We ran MACE-MPA-0 (machine-learned potential) on Al3Sb2As in Cmcm, No. 63 and found that its volume per atom is 21.7 Å^3/atom.

We ran HSE06 on Hf4Ta4GaSi3 in P2 and found that its volume per atom is 17.4 Å^3/atom.

When the point defect Nb_V (site 2 of 2) in V3Mo8 in C2/m, No. 12 (sublattice concentration 1/9) is calculated with SevenNet-0 (machine-learned potential), the substitution energy E_sub is 0.10 eV.

We ran PBEsol on the neutral point defect Ga_Al (next to 4 Al, 4 Ga and 4 Nb) in ordered NbGa1.5Al1.5 in P-4m2, No. 115 (32 atoms/cell) and found that its calculated HOMO-LUMO gap is 0.000 eV.

When the point defect Be_Si in B20 nickel monosilicide in P2_13, No. 198 (sublattice concentration 1/16) is calculated with PBEsol, the density of states within about 0.4 eV of the Fermi energy is 0.319 states/eV per atom.

When ordered TiIn0.8Ga0.2 in P4/mmm, No. 123 is calculated with PBEsol, the density of states within about 0.2 eV of the Fermi energy is 0.822 states/eV per atom, the modulus of rigidity (Hill average) is 63.65 GPa, the polycrystalline Young's modulus (Hill) is 160.7 GPa, the C11 is 199.9 GPa, the C12 is 56.84 GPa and the C13 is 84.12 GPa.

When the neutral point defect V_Ga (site 3 of 3) in ordered Ga0.375Al0.625P in R3m, No. 160 (48 atoms/cell) is calculated with optB88-vdW (remark: doubtful: the moment doesn't fit the electron count, so bands are partly filled on this k-mesh), the cell spin magnetic moment is 0.750 Bohr magnetons and the largest local magnetic moment (spin contribution) is 0.234 Bohr magnetons.

When a (010)-oriented Ta2Co3Cu3 surface in Cm, No. 8 (thickness t = 3.6 Å) is calculated with r2SCAN, the density of states within about 0.2 eV of the Fermi energy is 0.397 states/eV per atom, the spin polarisation near the Fermi level is -21.70 % and the largest local magnetic moment (spin contribution) is 1.720 Bohr magnetons.

We ran r2SCAN+SOC on the point defect Sb_Pb (next to 1 S and 5 Te) in Pb6STe5 in P-1, No. 2 (sublattice concentration 1/12) (remark: doubtful: it includes the strain energy of another functional's geometry) and found that its substitution energy E_sub is 0.89 eV.

We ran r2SCAN+rVV10 on an atomically thin sheet of MoTlOI4 in C2, No. 5 (2L) (remark: not the ground state) and found that its net magnetic moment μ is 0.14 μB per atom.

When a (110)-oriented Hf3Mn2Pd surface in P4/mmm, No. 123 (thickness t = 9.0 Å) is calculated with HSEsol (remark: doubtful: the cells may differ in a second way, such as a distortion that only some of them made, so their differences needn't come from the stated change), the largest local magnetic moment (spin contribution) is 3.855 Bohr magnetons.

When magnesium ditelluride in Pnnm, No. 58 is calculated with r2SCAN+D3(BJ)-ATM, the calculated maximum gap around the Fermi energy is 1.047 eV and the calculated HOMO-LUMO gap is 1.047 eV.